When NbO$_{5}$Ta (Cm) is calculated with PBE0@PBE, the calculated band gap is 4.75 eV. We ran PBEsol on AlCu$_{3}$ (Pmmn) (under biaxial strain of +0.5% in the (010) plane) and found that its density of states within about 0.2 eV of the Fermi level is 0.328 states/eV per atom. We ran HSE06@PBE on ordered MoS$_{0.75}$Se$_{1.25}$ (Cm) and found that its calculated band gap is 1.13 eV. When AgCuInPd$_{3}$ (P3m1) (using the Ni$_{3}$AgCuIn cell parameters) is calculated with PBEsol, the mean distance to the nearest neighbour is 2.530 Å and the mean distance from the Pd site to its first shell of neighbours is 2.695 Å.